DFT results

[DFT (r2SCAN)] BaS3Te in #62: magnetic moment = 0.00 μB per atom
[r2SCAN+rVV10] AgTe3TiTl in #11: magnetic moment = 0.00 μB per atom
[DFT (r2SCAN)] Bi8O32Sb7V in #2: magnetic moment = 0.00 μB per atom
[DFT (r2SCAN)] Cu2TiTe3 in C2/m: magnetic moment = 0.00 μB per atom
[r2SCAN+rVV10] AsNi5Se2 in #139 (remark: the magnetic order is undecided): magnetic moment = 0.11 μB per atom
[DFT (r2SCAN)] TiVMo2 in Fm-3m: magnetic moment = 0.00 μB per atom
[r2SCAN+rVV10] SSb2Te2 in #62: magnetic moment = 0.00 μB per atom
[r2SCAN+rVV10] ordered Mg0.2Zn0.8S in #156: magnetic moment = 0.00 μB per atom